Computed values

near-interfacial V_O defect with one S atom added, a-HfO2 on a-In3GaZn2O8, 0.5 Å into the a-In3GaZn2O8 from interface 1 by HISS (remark: one site in one model; the same calculation in HSE06 missed its lab check) -> ε(+2/0) − E_VBM, a-In3GaZn2O8 1.69 eV
ferroelectric Pca2_1 Hf0.5Zr0.5O2(001) film sandwiched between W(110) electrodes under short-circuit conditions, 8 cation planes thick, ordered alloy, bcc W strained to fit the film, abrupt single-domain model, polarization counted from cubic fluorite, with W in place of all the outermost cations and 1 O added for each outermost cation at its top interface by PBEsol on r2SCAN+rVV10 geometries (remark: not checked against measurements) -> up-minus-down polarization difference in n-type SBH, averaged over both electrodes -0.61 eV, energy difference between polarization states (up minus down) -0.31 J/m2
aqueous Si(OH)F-Si + H2O reaction (Si–Si cleavage, (100)-like edge of the H-capped Si10 cage), extra explicit H2O: 3, medium: pure water, mechanism: direct with no adduct by r2SCAN-D4/SMD//B3LYP-D4 (remark: this method missed its lab check) -> Gibbs energy change ΔG for forming the prereaction complex from the separated reactants at 25 °C 3.3 kJ/mol, Gibbs energy of the first transition state relative to the separated reactants (Si-O forms, Si-Si breaks and 2 H transfers, 25 °C) 68.3 kJ/mol, relative Gibbs energy ΔG of the intermediate (bond cleaved, incoming group bound to the central atom, 25 °C, separated reactants as zero) 41.4 kJ/mol, ΔG(separated reactants → TS2) at 25 °C with 2 H transfers in TS2 34.3 kJ/mol, ΔG_PC relative to isolated reactants (T = 25 °C) -78.0 kJ/mol
product complex of the gas-phase reaction Si(CH3)3(NHSi(CH3)3) + SiF(OH)(OSiH3)2 → Si(CH3)3(OSiF(OSiH3)2) + Si(CH3)3(NH2), singlet; second reactant: a molecular model of a silanol beside a fluoride; surface modeled: silica by r2SCAN-D4//ωB97X-D3(BJ) (remark: not checked against measurements) -> enthalpy relative to the separated reactants at 298 K -89.6 kJ/mol
hydroxylated m-ZrO2(-111), bridging OH coverage 4.5 nm⁻², reaction Hf(NO3)4 → Hf(NO3)3* + NO3*, 1.33 nm² supercell, gas pressure 10 Pa by transition-state theory on rev-vdW-DF2//r2SCAN+rVV10 (remark: this method missed its lab check on sticking probabilities; a higher saddle may lie on the way; includes a rearrangement of the surface; the adsorbed molecule has a nearly broken bond; the product can fall back, so it assumes a further step that takes 1 s) -> lg(r_net / s⁻¹) per site, competing pathways excluded, T = 150 °C -2.4, lg(r_net / s⁻¹) per site, competing pathways excluded, T = 250 °C -1.8, lg(r_net / s⁻¹) per site, competing pathways excluded, T = 350 °C -1.4, lg(r_net / s⁻¹) per site, competing pathways excluded, T = 450 °C -1.2
ion-pair production in the gas phase (e + GeBrI → GeI⁺ + Br⁻ + e) by PBE0-D3(BJ)//ωB97X-D3(BJ) (remark: not checked against measurements) -> thermochemical onset at 0 K 7.38 eV
amorphous Ga-Zn oxide (Ga:Zn = 1:1), Ga atom (bonded to 4 O at 1.81 to 1.85 Å), defect-free, quenched sample 1 by HSE06 on r2SCAN geometries (remark: such values missed their lab check; a learned potential made the glass) -> nuclear quadrupole coupling constant C_Q of ⁷¹Ga -3.5 MHz
bixbyite In2O3 in Ia-3, No. 206, Au substituting for In, minimum-energy configuration at every charge state by DD-r2SCAN (remark: not checked against measurements) -> ΔV_rel (q = +2, E_F = E_V) -2.3 Å^3, Ω_rel for q = +2 with E_F at the conduction-band minimum 9.1 Å^3, slope of defect formation energy vs. (001) biaxial tensile strain, charge state +2, Fermi level at VBM 27 meV/%, rate of change of the formation energy with uniaxial-stress tensile strain along [110], q = +2, Fermi energy at the valence band edge, lowest value over orientations -4 meV/%, strain coefficient of the formation energy (tension positive) for uniaxial loading along [110] with free lateral relaxation, most positive over orientations, charge +2, Fermi level at E_V 23 meV/%